First-principles data

Hf0.5Zr0.5O2 with the monoclinic P21/c structure and dual cation substitution by Zn (3.12%) and W (3.12%), zero pressure, one Hf15Zr15ZnWO64 SQS by r2SCAN+rVV10 -> effective coordination number (ECN) of W 6.3, mean bond length of tungsten atoms 1.971 Å, effective coordination number (ECN) of O 3.4, mean bond length of oxygen atoms 2.124 Å